Calculations on Sr2NiPtO6 (space group C2/m) with r2SCAN+U yield a ρ_calc of 7.13 g/cm³, an energy above the convex hull of competing phases of 42 meV/atom and a DOS at the Fermi level of 0.51 per eV per atom.
With r2SCAN+U, we obtain for KNd2NiO5 (space group Immm) (remark: 4f moments left out) a maximum magnetic moment on an individual atom of 1.26 Bohr magnetons, a saturation magnetization of 0.09 T, an abs((N_↑ − N_↓)/(N_↑ + N_↓)) at EF of 100 % and a ferromagnetic stabilization energy relative to the lowest competing magnetic order of 24 meV per magnetic atom.